formula  space group  system  functional  remark  result
ZnS  R3m, #160  As dopant on a S site, under -1% of biaxial strain in the (111) plane, 1 in 16  MACE-MPA-0 (machine-learned potential)  -  substitutional energy 2.14 eV
TiSe  Pnma  -  PBE  -  density of states N(E) averaged over approximately EF ± 0.4 eV 0.615 states/eV per atom
Mg3Br5Cl  -  sheet  PW91  -  conduction band minimum below the vacuum level 2.63 eV
ordered In0.5Al0.5P0.5As0.5  R3m, #160  (11-20) slab, 8.1 Å film  HSE06  -  theoretical minimum direct energy gap 2.405 eV
δ-Ni2Al3  -  neutral Al vacancy defect (6-fold site), 30-atom cell  RPBE  -  density of states N(E) averaged over approximately EF ± 0.4 eV 0.353 states/eV per atom
Mg2TiGeO6  R3  neutral Mg-on-Ge antisite, 40-atom cell, from the pure elements  LDA  doubtful: it includes the strain energy of another functional's geometry  formation energy E_f 2.74 eV
SnSi5C6  R3  Bi substituting for Sn, 1 in 4  PBEsol  -  substitutional energy 3.23 eV
Rb  Im-3m  Ba substituting for Rb, 1 in 32  PBE+D3(BJ)  doubtful: it includes the strain energy of another functional's geometry  substitutional energy 0.57 eV